Calculated properties

- reaction Ru(dmbd)(CO)3* → Ru(dmbd)(CO)2* + CO* on Ru(0001) precovered with 10.1 H per nm², 1.59 nm² cell, dmbd: 2,3-dimethylbutadiene: r2SCAN+rVV10//rev-vdW-DF2 (remark: the same calculation in rev-vdW-DF2 missed its lab check on clean surfaces' barriers; a ligand is bound by another atom than usual; the search may have missed a lower arrangement of the layer) E_TS − E_IS, with the adsorbed reactant as initial state 0.10 eV
- low-cristobalite SiO2(101) carrying 4.9 single (Q³) SiOH groups per 100 Å², reaction O-ZnCl* + H2O → O-Zn(OH)* + HCl (co-reactant's ligand exchange; following O-H* + ZnCl2 → O-ZnCl* + HCl; the grafted Zn is bonded to one O and one OH of the surface), 1.63 nm² cell: HSE06-D3(BJ)//r2SCAN+rVV10 with a ωB97M-V cluster correction (remark: not checked against measurements) binding energy of the reactant to the surface (negative if bound) -1.01 eV, reaction energy after byproduct desorption, relative to the separated reactants 0.92 eV, ΔE (separated reactants → adsorbed products, before desorption) 0.54 eV, ΔE_des (gaseous product) 0.38 eV
- an In vacancy near the interface of HfO2 on In-terminated InAs(001), 6.7 Å into the InAs from interface 2, the lower cation-terminated (001) face of InAs against HfO2, at a site bonded to 4 As: TASK (remark: one site in one model; a broken-symmetry spin state; the same calculation in HSE06 missed its lab check) effective electron correlation energy, U_eff, of the defect in charge state -2 0.40 eV
- elemental silicon, Au_Si–Sn_Si complex, in its lowest form at each charge: DD-r2SCAN (remark: the spin is unsure) defect relaxation volume for q = 0 13.7 Å3, min. slope of formation energy vs. (001) biaxial tensile strain across orientational variants of the defect, charge 0 -168 meV/%, maximum dE_f/dε over defect orientations for biaxial tensile strain in the (001) plane, charge state 0 -77 meV/%, strain derivative of the defect formation energy for uniaxial stress along [110] (tensile strain positive), charge state 0, minimum over defect orientations -150 meV/%, rate of change of the formation energy with uniaxial-stress tensile strain along [110], q = 0, highest value over orientations -2 meV/%